Simulation summary

compound  symmetry  case  functional  remark  calculated E_gap [eV]  experiment
tetragonal MgPt₂Sn  I4/mmm  -  r2SCAN meta-GGA  -  0.00  -
bismuthinite (bismuth sulfide)  -  under uniaxial strain of -1.6% in the [001] direction  HSE06+D3(BJ)  -  1.81  unstrained Bi2S3 (orthorhombic, Pnma): band gap = 1.3 eV
Sn2Pb2S2TeSe  Pm  +2.4% uniaxial strain along [100], other dimensions held  DFT-LDA  -  0.50  -
monoclinic FeNi₂S₄  C2/m  in the FeNi₂Se₄ lattice  HSE06 hybrid DFT  doubtful  0.00  -
Sr4SnTe5  I4/mmm  -  evGW0@PBEsol  -  1.28  -
hexagonal Cu₆AuAl  P6̄m2  -  HSE06 hybrid DFT  -  0.00  -
RbNaAg2Se2Te4  C2  -  DFT (PBEsol)  -  0.00  -
ScTlSnBr6  P312  -0.75% uniaxial strain along [1-100]  SCAN0  -  4.45  -